Computed values

NaKFrSb in P-3m1 by HSE06 hybrid DFT => calculated Eg (direct) 0.693 eV, polycrystalline shear modulus in the Voigt-Reuss-Hill approximation 6.23 GPa, polycrystalline Young's modulus (Hill) 14.96 GPa, c11 27.12 GPa, c12 7.74 GPa, c13 5.61 GPa
Cr2AgScO8 in I-4m2, at p = 4 GPa by HSE06 hybrid DFT => lattice constant a 6.935 Å, lattice parameter c 6.026 Å, ρ 4.410 g/cm^3, ⟨dNN⟩ 1.732 Å, min. Cr–1NN distance 1.631 Å, maximum first-shell bond length around chromium 1.633 Å